Computed values

Within r²SCAN ΔSCF on r²SCAN+rVV10 geometries, an O atom (in O4Ru; bonded to Ru, and to Si of the surface; O-Ru 2.01 Å, O-surface Si 1.63 Å; one of 2 alike) of reacted RuO4 (inserted into a surface Si-Si bond) on Si(100)-p(2×2) (clean, buckled dimers) (coverage 0.85 per nm²) (remark: not checked against measurements; other products may be lower) is found to have an O 1s XPS chemical shift referenced to the O atom bonded to Ru in the free RuO4 molecule of -4.91 eV, a ΔBE_initial(O 1s) vs. O bonded to Ru in RuO4(g) of -2.93 eV and a final-state component ΔE_final of the O 1s shift from O bonded to Ru in RuO4 gas of -1.98 eV.
Within PBEsol ΔSCF on HSE06 geometries, an O atom (bonded to 3 Al at 1.75 to 1.84 Å; 1.7 Å from the defect's centre; 2.2 Å into the amorphous Al2O3 from the interface) at an O vacancy (charge +2; 1.7 Å into the amorphous Al2O3 from the interface) in a stack of Al2O3 on cation-terminated In0.5Ga0.5As(001) (remark: atoms' shifts narrowly missed their lab check; one small model of the interface; the alloy is an ordered stand-in) is found to have an O 1s CLS vs. mean BE inside defect-free a-Al2O3 of 1.33 eV, an initial-state contribution to the O 1s core-level shift relative to the mean line position inside defect-free amorphous Al2O3 of 1.56 eV and a final-state contribution to the O 1s core-level shift relative to the mean line inside defect-free amorphous Al2O3 of -0.23 eV.
A hydroxyl's O at interstitial H (charge -1; with two electrons trapped on metals) in amorphous-phase In2O3 was studied in LAK ΔSCF on r²SCAN geometries (remark: a learned potential made the glass; without the cell's charged background, about 0.2 eV higher per unit of positive charge; most sites may ionize in a larger cell; some sites aren't minima in HSE06; most sites include a lasting rearrangement of the glass; most sites are probably less stable than at charge +1), where its O 1s ⟨ΔEb⟩ over 35 sites (zero at the mean O binding energy of the film without defects) equals 1.35 eV, its O 1s core-level binding energy shift relative to the O average in the defect-free film (minimum over 35 sites) equals 0.56 eV, its ΔBE(O 1s) relative to the O mean in the defect-free film (max of 35 sites) equals 2.09 eV, its O 1s core-level shift (CLS) averaged over the 4 sites with 2 In as bonded neighbours and referenced to the mean O binding energy in the defect-free film equals 1.32 eV and its O 1s core-level shift (CLS) averaged over the 30 sites with 3 In as bonded neighbours and referenced to the mean O binding energy in the defect-free film equals 1.36 eV.
An O atom (bonded to 1 O at 1.42 Å and 2 In at 2.20 to 2.22 Å; 3.6 Å from the defect's centre; 3.1 Å into the amorphous In2O3 from the interface) at an In vacancy with added 3 H (charge +6; 3.0 Å into the amorphous In2O3 from the interface) in a stack of all-amorphous HfO2-on-In2O3 stack was studied in r²SCAN ΔSCF on HSE06 geometries (remark: atoms' shifts narrowly missed their lab check; one small model of the interface; includes a wider rearrangement of the stack; an unsure alignment), where its O 1s CLS vs. mean BE inside defect-free a-In2O3 equals 2.80 eV.